{"compound": "hexagonal BaMgOPo", "space_group": "P63mc", "system": "+2% (0001) biaxial strain", "method": "HSE06", "lattice constant a [Å]": 4.537, "c lattice constant [Å]": 13.11, "mass density [g/cm3]": 5.492, "mean nearest-neighbour (NN) spacing [Å]": 2.344, "minimum distance from O to its nearest neighbors [Å]": 1.888, "maximum first-shell bond length around oxygen [Å]": 1.888}
{"compound": "tetragonal KNaTe2Zn", "space_group": "I-4m2", "method": "PBEsol", "V/N [Å3/atom]": 30.4}
{"compound": "monoclinic ordered Al0.5Ga0.5Te0.25Se0.5S0.25", "space_group": "Pm", "method": "PET-MAD-S 1.6+D3(BJ) (machine-learned potential)", "formation energy per atom [eV/atom]": -0.73}
{"compound": "L12 Fe3Pt", "system": "+2.4% (110) biaxial strain, out-of-plane dimension fixed", "method": "LDA", "total magnetic moment per atom [μB/atom]": 2.12, "experiment": "unstrained Fe3Pt (Cu3Au type, Pm-3m): saturation moment per atom 2.24 μB (0 K, ordered state)"}
{"compound": "Al8NP7", "space_group": "P-4m2", "method": "PBEsol", "C13 [GPa]": 72.57, "C33 [GPa]": 134.2, "C44 [GPa]": 65.22, "ν_H": 0.276, "Vickers hardness (empirical model) [GPa]": 7.504, "polycrystalline P-wave velocity [km/s]": 8.076}
{"compound": "trigonal Hf2Te6Ti", "space_group": "P-3m1", "method": "HSE06+D3(BJ)", "electronic density of states near the Fermi level (within about 0.2 eV) [states/eV per atom]": 0.245, "Hill shear modulus [GPa]": 31.88, "aggregate Young's modulus Y (VRH) [GPa]": 74.75, "C11 [GPa]": 88.67, "C12 [GPa]": 13.55, "C13 [GPa]": 17.06}
{"compound": "rhombohedral CoGe4Pd", "space_group": "R-3m", "system": "-3% (0001) biaxial strain, out-of-plane dimension fixed", "method": "vdW-DF-cx", "electronic density of states near the Fermi level (within about 0.2 eV) [states/eV per atom]": 0.342}
{"compound": "SrLaAl2Si2", "space_group": "P-3m1", "method": "r²SCAN", "phonon-induced electrical resistivity parallel to the basal plane at 300 K [μΩ·cm]": 47.82, "c-axis resistivity due to electron-phonon scattering at 300 K [μΩ·cm]": 98.41, "electron-phonon coupling constant λ": 0.542, "electronic MFP λ_e (T = 300 K) [nm]": 4.788}
{"compound": "Zr2NbIr", "space_group": "Ama2", "system": "on the lattice of Ta2NbIr", "method": "r²SCAN", "electronic density of states near the Fermi level (within about 0.2 eV) [states/eV per atom]": 0.810}
{"compound": "CoCu2Ag2", "space_group": "P3m1", "system": "at 16 GPa", "method": "PBEsol", "total magnetic moment per atom [μB/atom]": 0.24}
{"compound": "orthorhombic Al2Sr", "space_group": "Imma", "method": "TM", "V/N [Å3/atom]": 24.3}
{"compound": "tetragonal AuMoV2", "space_group": "P4/mmm", "method": "HSEsol", "remark": "without LO-TO splitting", "ω_max(Γ) [1/cm]": 301}
{"compound": "rhombohedral C2Mo2V", "space_group": "R-3m", "system": "in the Ta2VC2 lattice", "method": "r2SCAN+D3(BJ)", "electronic density of states near the Fermi level (within about 0.2 eV) [states/eV per atom]": 0.674}
{"compound": "LiSi2As3", "space_group": "Imm2", "system": "on the lattice of LiSi2P3", "method": "HSE06", "theoretical VBM–CBM gap [eV]": 0.40}
{"compound": "Li2InGaTe4", "space_group": "I-42m", "method": "MACE-MPA-0 (machine-learned potential)", "lowest optical phonon frequency at Γ (imaginary shown as negative) [1/cm]": 49.34}
{"compound": "trigonal Cd3S2Te4Zn3", "space_group": "P3m1", "method": "PBEsol", "theoretical VBM–CBM gap [eV]": 0.00}
{"compound": "tetragonal BaLaO5Zr2", "space_group": "P4/mmm", "method": "MACE-MPA-0 (machine-learned potential)", "remark": "without LO-TO splitting", "ω_max(Γ) [1/cm]": 501}
{"compound": "tetragonal CuLiNa2O2", "space_group": "I4/mmm", "method": "r2SCANh", "theoretical direct band gap [eV]": 3.237}
{"compound": "monoclinic CK4N4Si", "space_group": "C2/m", "method": "r²SCAN", "lowest optical phonon frequency at Γ (imaginary shown as negative) [1/cm]": 73.85, "mean clamped-ion dielectric constant": 2.871, "long-wavelength refractive index n_∞ averaged over polarisation directions": 1.694}
{"compound": "trigonal Ca3Hf2O9Pb", "space_group": "P-3m1", "method": "r2SCAN+rVV10", "formation energy per atom [eV/atom]": -2.93}
{"compound": "Mg2Hg4TeSSe4", "space_group": "C2/m", "method": "HSE06", "formation energy per atom [eV/atom]": -0.46}
{"compound": "Rb5K3S4", "space_group": "Pm", "method": "PBEsol", "bulk modulus B [GPa]": 17}
{"compound": "BaSrW2O8", "space_group": "I-4", "method": "PBEsol", "polycrystalline P-wave velocity [km/s]": 4.018, "polycrystalline shear wave velocity [km/s]": 2.099, "θ_D^el [K]": 280.7}
{"compound": "monoclinic AlAsGa2Se3", "space_group": "Cm", "method": "MS2", "formation energy per atom [eV/atom]": -0.62}
{"compound": "Ba2Ca2As2O", "space_group": "I4/mmm", "method": "MACE-MPA-0 (machine-learned potential)", "C44 [GPa]": 22.52, "ν_H": 0.209, "polycrystalline P-wave velocity [km/s]": 4.161, "polycrystalline shear wave velocity [km/s]": 2.524, "θ_D^el [K]": 274.5}
{"compound": "VCo", "space_group": "Cmmm", "method": "HSE06", "V/N [Å3/atom]": 11.2}
{"compound": "Be2Ge2P3Sb", "space_group": "C2", "method": "PBEsol", "Hill shear modulus [GPa]": 56.42, "aggregate Young's modulus Y (VRH) [GPa]": 136.9, "ν_H": 0.213, "polycrystalline P-wave velocity [km/s]": 6.112, "polycrystalline shear wave velocity [km/s]": 3.691}
{"compound": "tetragonal BHf5N4", "space_group": "I4/m", "method": "r2SCAN+rVV10+SOC", "formation energy per atom [eV/atom]": -1.79}
{"compound": "cubic CoRu7", "space_group": "Fm-3m", "method": "PBEsol", "ν_H": 0.244, "polycrystalline P-wave velocity [km/s]": 7.045, "polycrystalline shear wave velocity [km/s]": 4.097, "θ_D^el [K]": 575.5}
{"compound": "Mn3Pb", "space_group": "P63/mmc", "method": "PBEsol", "remark": "doubtful", "electronic density of states near the Fermi level (within about 0.2 eV) [states/eV per atom]": 1.390, "spin polarization near E_F [%]": 41.23}
{"compound": "orthorhombic Co2Mg6Ni3Rh", "space_group": "Immm", "system": "+1% (001) biaxial strain", "method": "PBEsol", "remark": "without LO-TO splitting", "ω_max(Γ) [1/cm]": 336}
{"compound": "orthorhombic CN2Ru3", "space_group": "Amm2", "method": "RPA@r2SCAN", "formation energy per atom [eV/atom]": 0.81}